According to r²SCAN, an In atom (bonded to 5 O; to 6 O without the defect; 3.64 Å from the defect) at interstitial H (charge +1; as a hydroxyl; nearest metals Ga at 2.5 Å, In at 2.7 Å, Zn at 2.8 Å, Ga at 3.1 Å and In at 3.1 Å) in amorphous indium gallium zinc oxide with an atomic ratio of In:Ga:Zn = 3:2:1 (remark: not checked against measurements; a learned potential made the glass; includes a lasting rearrangement of the glass; without the cell's charged background, about 0.2 eV higher per unit of positive charge; with the core hole its sign may differ) has an In 1s binding energy shift without final-state effects, relative to the In average in the defect-free film of 0.38 eV and a change in the atom's initial-state In 1s binding energy on introducing the defect of -0.02 eV.
According to r²SCAN, an In atom (bonded to 6 O; to 5 O without the defect; 2.61 Å from the defect) at interstitial H (charge +1; as a hydroxyl; nearest metals Ga at 2.4 Å, In at 2.6 Å, Ga at 2.6 Å, In at 2.9 Å and In at 2.9 Å) in amorphous indium gallium zinc oxide with an atomic ratio of In:Ga:Zn = 3:1:1 (remark: not checked against measurements; a learned potential made the glass; without the cell's charged background, about 0.2 eV higher per unit of positive charge; with the core hole its sign may differ) has an In 1s binding energy shift without final-state effects, relative to the In average in the defect-free film of -0.01 eV and a change in the atom's initial-state In 1s binding energy on introducing the defect of 0.25 eV.
At the r²SCAN level, an In atom (bonded to 5 O; 3.66 Å from the defect) at an O vacancy with one H 3.7 Å away (charge -1; as H on metal; the missing O was bonded to 3 In; the metals nearest to the vacant site are In at 1.9 Å, In at 2.0 Å, In at 2.4 Å, In at 2.7 Å and Zn at 4.0 Å) in amorphous In-Zn oxide (In:Zn = 5:1) (remark: not checked against measurements; a learned potential made the glass; the structure isn't a minimum in HSE06; it may ionize in a larger cell; metals trap two of the electrons, and in HSE06 such forms are almost never as stable as charge +1; without the cell's charged background, about 0.2 eV higher per unit of positive charge; with the core hole its sign may differ) shows an In 1s binding energy shift without final-state effects, relative to the In average in the defect-free film of -0.33 eV and a change in the atom's initial-state In 1s binding energy on introducing the defect of -0.02 eV.
According to r²SCAN, an In atom (bonded to 5 O; to 6 O without the defect; 3.16 Å from the defect) at interstitial H (charge -1; as a hydroxyl; nearest metals Ga at 2.7 Å, Zn at 2.7 Å, In at 2.8 Å, In at 3.0 Å and In at 3.2 Å) in amorphous In-Ga-Zn oxide (In:Ga:Zn = 10:1:1) (remark: not checked against measurements; a learned potential made the glass; it may ionize in a larger cell; metals trap two of the electrons, and in HSE06 such forms are almost never as stable as charge +1; includes a lasting rearrangement of the glass; without the cell's charged background, about 0.2 eV higher per unit of positive charge; with the core hole its sign may differ) has an In 1s binding energy shift without final-state effects, relative to the In average in the defect-free film of 0.33 eV and a change in the atom's initial-state In 1s binding energy on introducing the defect of 0.18 eV.